Computed values

cesium silver gold oxide (Cs$_{4}$AgAu$_{3}$O$_{4}$) (space group Fmm2) by SevenNet-l3i5 (machine-learned potential) → cell volume per atom 28.6 Å³/atom
AlIn3N4 (space group Pm-3m) by DFT (r2SCAN) → cell volume per atom 11.8 Å³/atom